With rev-vdW-DF2, we obtain for CpH adsorbed on Si-terminated TaSi2(10-12) an adsorption zero-point energy difference, adsorbed minus free state of 0.05 eV, an adsorbate net charge from Bader charge analysis of -1.29 e, a ΔΦ_ads at an area of 1.53 nm² per adsorbate of -0.54 eV and a maximum harmonic vibrational wavenumber of the adsorbate of 3108 cm⁻¹.

Calculations on Al(N(CH3)2)2Cl* on Al-terminated RuAl(100) with rev-vdW-DF2 yield an adsorption zero-point energy difference, adsorbed minus free state of 0.06 eV, an adsorbate net charge from Bader charge analysis of -0.51 e, a ΔΦ_ads at an area of 1.07 nm² per adsorbate of -0.07 eV and a maximum harmonic vibrational wavenumber of the adsorbate of 3015 cm⁻¹.

With rev-vdW-DF2, we obtain for SiCl3CH2CHCH2 adsorbed at the (011) face of PtSi with Si termination (axis convention b < a < c) an adsorption zero-point energy difference, adsorbed minus free state of 0.04 eV, an adsorbate net charge from Bader charge analysis of -1.15 e, a ΔΦ_ads at an area of 1.58 nm² per adsorbate of -0.04 eV and a maximum harmonic vibrational wavenumber of the adsorbate of 2988 cm⁻¹.

Calculations on SiCl2I2 adspecies on the Si termination of NbSi2(10-12) with rev-vdW-DF2 yield an adsorption zero-point energy difference, adsorbed minus free state of 0.01 eV, an adsorbate net charge from Bader charge analysis of -0.01 e, a ΔΦ_ads at an area of 1.53 nm² per adsorbate of -0.44 eV and a maximum harmonic vibrational wavenumber of the adsorbate of 565 cm⁻¹.